Simulation summary

* WSi in Pm3̄m: DFT-PBE N(E) within ~0.2 eV of EF 1.084 states/eV per atom, mean magnitude of the group velocity on the Fermi surface 4.742 10⁵ m/s, orientationally averaged unscreened plasma frequency 8.129 eV, (ρλ)_avg over directions 4.414 10⁻¹⁶ Ω m²
* Cu₃Sn in Pm3̄m, lattice fixed to that of Pt₃Sn: DFT-r2SCAN N(E) within ~0.2 eV of EF 0.317 states/eV per atom, mean magnitude of the group velocity on the Fermi surface 10.67 10⁵ m/s
* LaGa₂ in P6/mmm: DFT-r2SCAN N(E) within ~0.2 eV of EF 0.447 states/eV per atom, mean magnitude of the group velocity on the Fermi surface 5.213 10⁵ m/s
* TaNbAg2 in P4/mmm: rev-vdW-DF2 (remark: doubtful) N(E) within ~0.2 eV of EF 0.937 states/eV per atom
* NaCl-type scandium monosulfide: DFT-PBE N(E) within ~0.2 eV of EF 0.510 states/eV per atom, mean magnitude of the group velocity on the Fermi surface 7.446 10⁵ m/s
* platinum in Fm3̄m, -1.6% uniaxial strain parallel to [110]: DFT (LDA) N(E) within ~0.2 eV of EF 1.728 states/eV per atom, mean magnitude of the group velocity on the Fermi surface 4.468 10⁵ m/s, orientationally averaged unscreened plasma frequency 9.095 eV, (ρλ)_avg over directions 3.412 10⁻¹⁶ Ω m², energy difference ΔE with respect to the unstrained lattice 2.433 meV atom⁻¹, uniaxial stress (+ tensile, − compressive) -3.854 GPa; vs expt.: unstrained Pt (fcc, Fm-3m): plasma energy = 5.15 eV (optical)
* AuIn2 in Fm-3m: WC+SOC N(E) within ~0.2 eV of EF 0.352 states/eV per atom, mean magnitude of the group velocity on the Fermi surface 10.98 10⁵ m/s
* L1₁-ordered PtCu: DFT-PBE (remark: doubtful) N(E) within ~0.2 eV of EF 0.441 states/eV per atom